corundum (Al2O3), Cl at the O position, charge +1 | r2SCAN (remark: such values missed their lab check) | O 1s ΔBE (initial state, defective minus perfect crystal, 6-atom average at 2.7 Å from the defect center): 0.49 eV | O 1s ΔBE (initial state, defective minus perfect crystal, 4-atom average at 2.8 Å from the defect center): 0.48 eV | initial-state ΔBE(O 1s) vs. defect-free crystal (single atom at r = 2.9 Å from defect center): 0.47 eV | O 1s ΔBE (initial state, defective minus perfect crystal, 2-atom average at 3.9 Å from the defect center): 0.64 eV | O 1s ΔBE (initial state, defective minus perfect crystal, 2-atom average at 4.0 Å from the defect center): 0.54 eV
beta-Ga2O3 in C2/m, H in an interstitial position adjacent to an O interstitial, charge -1 | r2SCAN (remark: such values missed their lab check) | initial-state ΔBE(O 1s) vs. defect-free crystal (single atom at r = 0.5 Å from defect center): -1.42 eV | initial-state ΔBE(O 1s) vs. defect-free crystal (single atom at r = 1.8 Å from defect center): -0.04 eV | initial-state ΔEB(O 1s) w.r.t. perfect crystal (avg. of 2 atoms at r = 2.5 Å from defect center, lower-valued of 2 site types at this r): -1.19 eV | initial-state ΔEB(O 1s) w.r.t. perfect crystal (avg. of 2 atoms at r = 2.5 Å from defect center, higher-valued of 2 site types at this r): -0.49 eV | initial-state ΔBE(O 1s) vs. defect-free crystal (single atom at r = 2.8 Å from defect center): -0.99 eV | initial-state ΔBE(O 1s) vs. defect-free crystal (single atom at r = 2.9 Å from defect center): -0.08 eV
HfZrO4 in Pc, Cu on Hf's site, polar orthorhombic phase, Hf and Zr in alternate (001) planes, charge -3 | r2SCAN (remark: such values missed their lab check) | oxygen 1s initial-state core-level shift (CLS) in binding energy with respect to the pristine crystal, for the one atom with the lower value among 2 inequivalent types 1.9 Å from the center of the defect: -0.57 eV | initial-state chemical shift of the oxygen 1s binding energy, referenced to the perfect lattice, for the atom with the higher value of 2 distinct kinds lying 1.9 Å from the centre of the defect: -0.31 eV | initial-state ΔBE(O 1s) vs. defect-free crystal (single atom at r = 2.1 Å from defect center): -0.60 eV | initial-state ΔBE(O 1s) vs. defect-free crystal (single atom at r = 2.5 Å from defect center): -0.94 eV | initial-state ΔBE(O 1s) vs. defect-free crystal (single atom at r = 2.7 Å from defect center): -0.91 eV | initial-state ΔBE(O 1s) vs. defect-free crystal (single atom at r = 2.9 Å from defect center): -0.37 eV
bixbyite In2O3 in Ia-3, vacancy of O, charge 0 | r2SCAN (remark: such values missed their lab check; this charge is never the stable one in HSE06) | initial-state chemical shift of the oxygen 1s binding energy, referenced to the perfect lattice, for the atom with the higher value of 2 distinct kinds lying 3.6 Å from the centre of the defect: 0.08 eV | initial-state ΔBE(O 1s) vs. defect-free crystal (single atom at r = 3.8 Å from defect center): 0.06 eV
baddeleyite-type HfO2, S at the O position adjacent to H in an interstitial position, charge -1, on the O site with 3 Hf at 2.04 to 2.14 Å | r2SCAN (remark: such values missed their lab check) | initial-state ΔBE(O 1s) vs. defect-free crystal (single atom at r = 2.3 Å from defect center): -0.46 eV | initial-state ΔBE(O 1s) vs. defect-free crystal (single atom at r = 2.6 Å from defect center): -0.09 eV | initial-state ΔBE(O 1s) vs. defect-free crystal (single atom at r = 2.9 Å from defect center): -0.31 eV | initial-state ΔEB(O 1s) w.r.t. perfect crystal (avg. of 2 atoms at r = 3.1 Å from defect center, lower-valued of 2 site types at this r): -0.44 eV | initial-state chemical shift of the oxygen 1s binding energy, referenced to the perfect lattice, for the atom with the higher value of 2 distinct kinds lying 3.1 Å from the centre of the defect: -0.36 eV | initial-state ΔBE(O 1s) vs. defect-free crystal (single atom at r = 3.2 Å from defect center): -0.15 eV
wurtzite ZnO in P63mc, S on O's site next to Sn on Zn's site, charge +2 | r2SCAN (remark: such values missed their lab check) | O 1s ΔBE (initial state, defective minus perfect crystal, 3-atom average at 2.4 Å from the defect center): 1.41 eV | initial-state ΔBE(O 1s) vs. defect-free crystal (single atom at r = 3.4 Å from defect center): 1.32 eV | O 1s ΔBE (initial state, defective minus perfect crystal, 3-atom average at 3.6 Å from the defect center): 0.68 eV
alpha-quartz SiO2 in P3221, vacancy of Si next to interstitial H, charge -3 | r2SCAN (remark: such values missed their lab check; an unsure alignment) | initial-state ΔBE(O 1s) vs. defect-free crystal (single atom at r = 3.0 Å from defect center): -3.59 eV | initial-state ΔBE(O 1s) vs. defect-free crystal (single atom at r = 4.2 Å from defect center): -2.66 eV | initial-state ΔBE(O 1s) vs. defect-free crystal (single atom at r = 4.3 Å from defect center): -5.32 eV | initial-state ΔBE(O 1s) vs. defect-free crystal (single atom at r = 4.6 Å from defect center): -2.49 eV | initial-state ΔBE(O 1s) vs. defect-free crystal (single atom at r = 4.8 Å from defect center): -2.34 eV | initial-state ΔBE(O 1s) vs. defect-free crystal (single atom at r = 6.1 Å from defect center): -3.04 eV
tetragonal rutile O2Sn, Rh at the Sn position, charge -1 | r2SCAN (remark: such values missed their lab check) | O 1s ΔBE (initial state, defective minus perfect crystal, 2-atom average at 2.0 Å from the defect center): -0.51 eV | O 1s ΔBE (initial state, defective minus perfect crystal, 4-atom average at 2.1 Å from the defect center): -0.55 eV | O 1s ΔBE (initial state, defective minus perfect crystal, 4-atom average at 3.6 Å from the defect center): -0.34 eV
sinoite (N2OSi2), B at the Si position adjacent to H in an interstitial position, charge 0 | r2SCAN (remark: such values missed their lab check) | initial-state ΔBE(O 1s) vs. defect-free crystal (single atom at r = 1.3 Å from defect center): 0.22 eV | initial-state ΔBE(N 1s) vs. defect-free crystal (single atom at r = 1.6 Å from defect center): 0.19 eV | initial-state ΔBE(N 1s) vs. defect-free crystal (single atom at r = 2.1 Å from defect center): -0.04 eV | initial-state ΔBE(N 1s) vs. defect-free crystal (single atom at r = 2.3 Å from defect center): -0.06 eV | initial-state ΔBE(Si 2p) vs. defect-free crystal (single atom at r = 2.7 Å from defect center): 0.03 eV | initial-state ΔBE(Si 2p) vs. defect-free crystal (single atom at r = 2.8 Å from defect center): -0.03 eV
monoclinic ZrO2 in P21/c, Pt on Zr's site, charge -2 | r2SCAN (remark: such values missed their lab check) | initial-state ΔBE(O 1s) vs. defect-free crystal (single atom at r = 3.2 Å from defect center): -0.28 eV | initial-state ΔBE(O 1s) vs. defect-free crystal (single atom at r = 3.6 Å from defect center): -0.25 eV
anatase (O2Ti), F at the O position adjacent to H in an interstitial position, charge +2 | r2SCAN (remark: such values missed their lab check) | oxygen 1s initial-state core-level shift (CLS) in binding energy with respect to the pristine crystal, for the one atom with the lower value among 2 inequivalent types 4.1 Å from the center of the defect: 0.12 eV | initial-state ΔEB(O 1s) w.r.t. perfect crystal (avg. of 2 atoms at r = 4.1 Å from defect center, higher-valued of 2 site types at this r): 0.36 eV | O 1s ΔBE (initial state, defective minus perfect crystal, 2-atom average at 4.4 Å from the defect center): 0.29 eV | initial-state ΔBE(O 1s) vs. defect-free crystal (single atom at r = 5.5 Å from defect center): 0.33 eV | initial-state ΔBE(O 1s) vs. defect-free crystal (single atom at r = 5.8 Å from defect center): 0.26 eV